Computed values

LAK on r²SCAN geometries predicts that an O atom (bonded to 2 Ga and 1 Zn; to 1 In, 2 Ga and 1 Zn without the defect; 3.11 Å from the defect) at an O vacancy holding one H (charge -1; as H on metal; the missing O was bonded to 2 In and 1 Zn; nearest metals In at 1.6 Å, In at 1.8 Å, Zn at 2.2 Å, Zn at 2.6 Å and In at 3.4 Å) in amorphous InGaZnO4 of low density (5.24 g/cm³) (remark: such values missed their lab check; a learned potential made the glass; metals trap two of the electrons, and in HSE06 such forms are almost never as stable as charge +1) has an oxygen-17 quadrupolar coupling C_Q of 3.96 MHz.